Computed values

AgMg2GaO4 (I-42m), applied [001]–[100] shear of +2.25%
functional: PBEsol
calculated direct gap Eg,dir: 1.272 eV

RuNiZnGa (F-43m)
functional: r2SCAN
average DOS within approximately ±0.2 eV of the Fermi level: 0.368 states/eV per atom
Fermi velocity averaged over the Fermi surface: 5.694 10⁵ m/s
direction-averaged Drude plasma frequency: 5.434 eV
orientationally averaged ρλ figure of merit: 11.26 10⁻¹⁶ Ω m²

AlGa3PAs2Sb (P1)
functional: SevenNet-0+D3(BJ) (machine-learned potential)
volume per atom: 23.3 Å³/atom

GaAlN2 (Cm), under uniaxial strain of +2.25% in the [100] direction
functional: PBEsol
remark: without LO-TO splitting
ω_max(Γ): 690 cm^-1

CsNaS (P4/nmm)
functional: PET-OMAD-S (machine-learned potential)
ΔEf: -1.11 eV/atom

V5Ni (P2/m), +1% biaxial strain in the (001) plane
functional: PET-OMat-S (machine-learned potential)
remark: without LO-TO splitting
ω_max(Γ): 286 cm^-1

V2Co3Al (P4/mmm)
functional: r2SCAN
average DOS within approximately ±0.4 eV of the Fermi level: 0.569 states/eV per atom
spin polarisation near the Fermi level: 80.04 %
largest normal-mode wavenumber at the simulation cell's Brillouin-zone center: 351.0 cm^-1
largest local spin magnetic moment μ_spin: 1.534 μB

AgRb2VO4 (I-42m), under an applied pressure of 2.5 GPa
functional: MGGAC
calculated energy band gap: 2.98 eV